First-principles data

Within r2SCAN+rVV10, SnS2 (R-3m) is found to have a ΔHf of -0.52 eV/atom. In the lab, SnS2 (hexagonal, P-3m1) shows a formation enthalpy of -153.6 kJ/mol (298.15 K).

RhScH₃ (No. 63) was studied in DFT-r2SCAN, where its line resistivity at 8 nm linewidth and 300 K (square cross-section, r2SCAN) equals 5.1 micro-ohm cm.

KI5O13 (C2) was studied in DFT-PBEsol, where its V/N equals 16.5 Å³/atom.

CaTl₂O₂ (No. 166) was studied in DFT-r2SCAN, where its clamped-ion permittivity ε∞ computed with the r2SCAN functional equals 6.15.